{"formula": "trigonal RuRh3Co2", "sg": "P3m1", "xc": "r2SCAN meta-GGA", "density of states within about 0.2 eV of the Fermi energy [states/eV per atom]": 1.094, "spin polarisation in the vicinity of the Fermi level [%]": -16.44, "maximum local spin moment [μ_B]": 2.066}
{"formula": "MnFeZn2", "sg": "I4/mmm", "case": "at 3 GPa", "xc": "r2SCAN meta-GGA", "density of states within about 0.2 eV of the Fermi energy [states/eV per atom]": 0.492, "average vF [10⁵ m/s]": 5.194, "spin polarisation in the vicinity of the Fermi level [%]": -51.10, "G_VRH [GPa]": 68.38, "Young's modulus (Voigt–Reuss–Hill average) [GPa]": 174.9, "C11 [GPa]": 185.4}